compound & space group & case & theory & result \\
\hline
sphalerite-type cadmium telluride & - & +1.5% biaxial strain in (001), no Poisson relaxation & PBEsol & strain energy E$_{s}$ 4.141 meV atom⁻¹; average in-plane stress (tensile positive) 1.247 GPa \\
ordered Sc$_{0.5}$Ga$_{0.5}$N & P4/mmm, tetragonal & ε_[110] = +0.8%, uniaxial & PBEsol & strain energy E$_{s}$ 0.597 meV atom⁻¹; uniaxial stress σ (positive in tension) 2.248 GPa \\
InAlAsSb & Pm, monoclinic & ε_[100] = +2.25%, uniaxial & PBE+D3 & strain energy E$_{s}$ 3.333 meV atom⁻¹; uniaxial stress σ (positive in tension) 1.618 GPa \\
ordered Sn$_{0.5}$Si$_{0.5}$C & P3m1, trigonal & ε_[0001] = -3%, uniaxial & PET-MAD-S 1.6+D3(BJ) (machine-learned potential) & strain energy E$_{s}$ 15.47 meV atom⁻¹; uniaxial stress σ (positive in tension) -12.74 GPa \\
HfPtS2Te2 & - & sheet, +3% uniaxial strain in its plane, at right angles to a shortest lattice vector & PET-MAD-S 1.6 (machine-learned potential) & strain energy E$_{s}$ 4.340 meV atom⁻¹; σ$_{2D}$ (uniaxial, tensile positive) 1.184 N/m \\
LAO & Imma, orthorhombic & +1.2% (001) biaxial strain & MACE-MPA-0+D3(BJ) (machine-learned potential) & strain energy E$_{s}$ 4.021 meV atom⁻¹; average in-plane stress (tensile positive) 4.798 GPa \\
ordered W$_{0.5}$Mo$_{0.5}$Si$_{2}$ & P2, monoclinic & +2% biaxial strain in (001), no Poisson relaxation & PBEsol & strain energy E$_{s}$ 17.95 meV atom⁻¹; average in-plane stress (tensile positive) 10.44 GPa \\
Ba$_{3}$Ti$_{2}$SnO$_{9}$ & Cmmm, orthorhombic & -2% (001) biaxial strain & rigid-ion Morse (force field) & strain energy E$_{s}$ 8.688 meV atom⁻¹; average in-plane stress (tensile positive) -5.459 GPa \\